First-principles data

hydroxylated m-HfO₂(1̄11) slab with 2.3 singly coordinated and 2.3 bridge-bonded OH groups per nm² of surface, surface Hf atom (bonded to 6 O and H; 1.7 Å below the adsorbate-free surface's top heavy atom) beside reacted Ta(NMe2)5 (turned into C10H31N5Ta (with H from the slab, on Hf and O)), adsorbed at a surface density of 0.76 × 10¹⁴ per cm² by r2SCAN+rVV10 (remark: other products may be lower) -> length of the shortest hafnium–oxygen bond 2.00 Å, distance from Hf to its farthest bonded O neighbor 2.25 Å, length of the Hf–H bond 2.36 Å